DFT results

Compound	Space group	System	Functional	Result
Au3Cd2	C2/m	(001) surface, 9.5 Å film	PW91	work function 4.16 eV
Y$_2$Sc$_3$AlN$_6$	#12	-	DFT (PBE)	volume 12.1 Å³ per atom